Calculated properties

compound; system; functional; remark; result
gaseous Ru(CH3O)Cl3; -; PW6B95-D3(BJ)//ωB97X-D3(BJ); a ground state's spin is unsure; "relative energy of the triplet state (singlet taken as zero) 16.8 kJ mol⁻¹; energy of the quintet relative to the singlet 25.1 kJ/mol"
gaseous WO2; -; ωB97M-V//ωB97X-D3(BJ); spin-contaminated; relative energy of the triplet state (singlet taken as zero) 17.9 kJ mol⁻¹
gaseous Ni(tmeda)(SiH3)Cl; tmeda: tetramethylethylenediamine; PW6B95-D3(BJ)//ωB97X-D3(BJ); -; relative energy of the triplet state (singlet taken as zero) 8.4 kJ mol⁻¹
gaseous Ni(NH2NH)Cp; -; PW6B95-D3(BJ)//ωB97X-D3(BJ); -; relative energy of the triplet state (singlet taken as zero) 15.2 kJ mol⁻¹
gaseous HfH2; -; ωB97M(2)//PBE0-D3(BJ); -; triplet energy relative to the singlet state 20.9 kJ mol⁻¹
gaseous RhHI2; -; ωB97M(2)//PBE0-D3(BJ); a ground state's spin is unsure; triplet energy relative to the singlet state 24.2 kJ mol⁻¹
gaseous Ni(SiH2Cl)(tmeda)Cl; tmeda: tetramethylethylenediamine; ωB97M-V//ωB97X-D3(BJ); -; relative energy of the triplet state (singlet taken as zero) 10.7 kJ mol⁻¹
gaseous CoCp(CO)(NCMe); NCMe: acetonitrile; PBE0-D3(BJ); a ground state's spin is unsure; triplet energy relative to the singlet state 9.2 kJ mol⁻¹
gaseous RhI3; -; ωB97M(2)//PBE0-D3(BJ); -; "triplet energy relative to the singlet state 37.9 kJ mol⁻¹; energy of the quintet relative to the singlet 59.8 kJ/mol"
gaseous Ru(nacnac)2; nacnac: N,N'-dimethyl-2,4-pentanediiminato; ωB97M-V//PBE0-D3(BJ); a ground state's spin is unsure; triplet energy relative to the singlet state 11.2 kJ mol⁻¹
gaseous [W(NH2)5]2; -; ωB97M(2)//PBE0-D3(BJ); a ground state's spin is unsure; triplet energy relative to the singlet state 0.6 kJ mol⁻¹
gaseous Ni(dmap)2; dmap: 1-dimethylamino-2-propoxide; ωB97M(2)//PBE0-D3(BJ); a ground state's spin is unsure; energy of the triplet relative to the singlet 67.7 kJ/mol
gaseous CoCl(CO)4; -; PBE0-D3(BJ); a ground state's spin is unsure; triplet energy relative to the singlet state 33.0 kJ mol⁻¹
gaseous Ni(acac)2; acac: acetylacetonato; r²SCAN-D4//PBE0-D3(BJ); "a ground state's spin is unsure; the program warned about an electronic state"; triplet energy relative to the singlet state 22.3 kJ mol⁻¹